Computed values

compound; space group; system; method; remark; result
SnTi3O8; #12; -; HSEsol; -; theoretical lowest direct band-gap energy E_dir 3.235 eV
PtNi; #221; external pressure of 1.5 GPa; EAM (force field); -; K_0 217 GPa
ZnTeCl; #11; -; r2SCAN+D3(BJ); -; "calculated density 4.715 g/cm³; avg. NN distance r_NN 2.365 Å; lattice constant a 4.243 Å; lattice parameter b 5.686 Å; lattice constant c 6.669 Å; β (conventional cell) 90.00 °"
Al6MoTi; #123; -; GGA-PBEsol; without LO-TO splitting; highest optical phonon frequency at Γ 375 cm^-1